Calculated properties

| formula | symmetry | system | functional | remark | net spin moment of the cell [μB] | largest spin moment on one atom [μB] |
|---|---|---|---|---|---|---|
| TiGe3O8 | Cmmm | F-on-O substitution (F_O) (site 2 of 3), 1 in 16 | r2SCAN meta-GGA | doubtful: the run may have ended in a false, metastable or unconverged electronic or spin state | 0.000 | 0.000 |
| Mg2SnSiN4 | I-4 | neutral Mg vacancy (site 1 of 2), 32-atom cell | SCAN | - | 2 | 0.368 |
| cubic ZnS | - | Cu-on-Zn substitution (Cu_Zn), 25% Cu | PBE+D3(BJ) | doubtful | 0.308 | 0.118 |
| wurtzite CdO | P63mc | neutral Cd vacancy, 36-atom cell | HSE06 hybrid DFT | - | 2 | 0.410 |